Simulation summary

With DFT (r2SCAN), we obtain for Sr2AgZn3Ge4 (P-4m2) a real dielectric function ε1(633 nm) of 4.5 and an ε″(633 nm) of 14.
Calculations on Au4MgSc2La (R-3m) with DFT (r2SCAN) yield a real dielectric function ε1(633 nm) of -9.8 and an ε″(633 nm) of 9.1.
Calculations on Y3AsS2 (Immm) with DFT (r2SCAN) yield a real dielectric function ε1(633 nm) of -1.5 and an ε″(633 nm) of 1.1.
Calculations on PdRhFe4 (F-43m) with DFT (r2SCAN) yield a real dielectric function ε1(633 nm) of 1.9 and an ε″(633 nm) of 26.
With DFT (r2SCAN), we obtain for ThMgGe2 (I4/mmm) a real dielectric function ε1(633 nm) of 8.8 and an ε″(633 nm) of 22.
Calculations on Al2CuFe (P4/mmm) with DFT (r2SCAN) yield a real dielectric function ε1(633 nm) of -4.3 and an ε″(633 nm) of 19.
With DFT (r2SCAN), we obtain for In3Ag3Y2Ca (Amm2) a real dielectric function ε1(633 nm) of -4.5 and an ε″(633 nm) of 19.
Calculations on GaIrCoMg (F-43m) with DFT (r2SCAN) yield a real dielectric function ε1(633 nm) of -10 and an ε″(633 nm) of 24.
With DFT (r2SCAN), we obtain for CrV4 (R-3m) a real dielectric function ε1(633 nm) of 2.6 and an ε″(633 nm) of 23.
Calculations on Ag4Mg4Ca3 (Immm) with DFT (r2SCAN) yield a real dielectric function ε1(633 nm) of -15 and an ε″(633 nm) of 6.9.
Calculations on Pt5Ca6 (Immm) with DFT (r2SCAN) yield a real dielectric function ε1(633 nm) of -12 and an ε″(633 nm) of 16.
Calculations on NiLaGeSi (Cmcm) with DFT (r2SCAN) yield a real dielectric function ε1(633 nm) of 2.5 and an ε″(633 nm) of 18.